At the BEEF-vdW level, Ge incorporated on the Al sublattice (site 3 of 7) in rhombohedral Al7As2Sb5 (space group R3m, No. 160) (1 of 21 replaced) (remark: doubtful) shows a net spin moment of the cell of 0.334 μB and a largest spin moment on one atom of 0.038 μB.

At the GW (G0W0 from r2SCAN) level, Sb substituting for As in CuAl3As2Se2 (space group P-4m2) (1 in 8) shows a calculated widest gap near the Fermi level of 1.444 eV and a calculated gap between filled and empty levels of 1.444 eV.

According to PBEsol, cubic intermetallic Ti3V5Cr16 (space group P-43m, No. 215) has a density of states within about 0.4 eV of the Fermi level of 0.988 states/eV per atom and an energy of mixing from TiCr2 and VCr2 in the Fd-3m structure of -8.262 meV/atom.

At the r2SCAN level, a neutral N interstitial defect in rhombohedral intermetallic BaPd2Bi3 (space group R-3m, No. 166) (24-atom simulation cell) shows a density of states within about 0.4 eV of the Fermi level of 0.418 states/eV per atom.